DFT results

MS2 run on tetragonal silver antimony sulfide (AgSbS₂) (P4mm) (remark: doubtful: it includes the strain energy of another functional's geometry) finished: formation energy per atom = -0.1 eV/atom [experiment: AgSbS2 (phase not stated): formation enthalpy = -103 kJ/mol, or -0.267 eV/atom (298 K, EMF)]
N12 run on triclinic nickel tetrafluoride (NiF₄) (P1̄) finished: calculated width of the largest electronic gap close to E_F = 1.385 eV, calculated energy of the lowest unoccupied state relative to the highest occupied state = 1.385 eV
HSE06 run on tetragonal Y-Sc-Ga compound Y₂ScGa₉ (P4/mmm), point defect Lu_Y, 1 in 4 finished: substitution energy = 0.2 eV
PBEsol run on TbIr2Ge2 (P4/nmm), (100) surface, 6.3 Å film finished: E_vac − E_F = 4.2 eV
MACE-MPA-0 (machine-learned potential) run on Sc2Pt4AlGe (Amm2) finished: bulk elastic modulus = 153 GPa
HSE12 run on LaPt2Al3 (P6/mmm) finished: N(E) within ~0.4 eV of E_F = 0.389 states/eV per atom
r²SCAN+SOC run on AuZn2Ga (P4/mmm), (110) surface, 7.4 Å film (remark: doubtful) finished: N(E) within ~0.2 eV of E_F = 0.275 states/eV per atom
r2SCAN run on monoclinic ZnCd₂In₃P₃Se₃ (Cm) finished: isotropic shear modulus μ (Hill approximation) = 26.55 GPa, Hill-averaged Young's modulus = 69.74 GPa, largest normal-mode wavenumber at the simulation cell's Brillouin-zone center = 347.6 cm^-1, polycrystalline Poisson's ratio ν (Hill average) = 0.313, longitudinal sound speed in the polycrystalline material = 4.370 km s⁻¹, transverse elastic wave velocity in the polycrystal = 2.278 km s⁻¹